Computed values

ZrTiCl6 (Fm-3m) | SevenNet-l3i5 (machine-learned potential) (remark: not the ground state) | formation energy: -1.63 eV per atom
full-Heusler FeCo₂Ge, uniaxial ε_[111] = +1.6%, ε_⊥ = 0 | r²SCAN (remark: without LO-TO splitting) | top zone-centre optical mode: 249 cm⁻¹
ordered Li₃Sb₀.₅As₀.₅ (P6̄m2), (1,1) superlattice | r²SCAN | Γ-point frequency of the computational cell's topmost phonon branch: 463.0 cm⁻¹
Cs2SrSe2O8 (R-3m) | r²SCAN | Γ-point frequency of the computational cell's topmost phonon branch: 911.5 cm⁻¹
BiSbO₄ (bismuth antimonate) (I4₁/a), keeping the BiVO₄ lattice | DD-r²SCANH | calculated VBM–CBM gap: 4.39 eV
MoVN (P3m1) | r²SCAN | density of states within about 0.2 eV of the Fermi energy: 0.697 states/eV per atom | average band velocity magnitude at E_F: 4.750 10⁵ m/s | ħω_p (directional average): 6.284 eV | Drude ħω_p (ab-plane component): 5.972 eV | c-axis unscreened plasma energy: 6.864 eV | ρ_0λ averaged over transport directions: 6.544 10⁻¹⁶ Ω m²
TaWRu4Ir2 (C2/m) | r²SCAN | density of states within about 0.2 eV of the Fermi energy: 0.781 states/eV per atom
K2P2SO5 (Imm2) | SevenNet-l3i5 (machine-learned potential) | average volume per atom: 22.1 Å^3/atom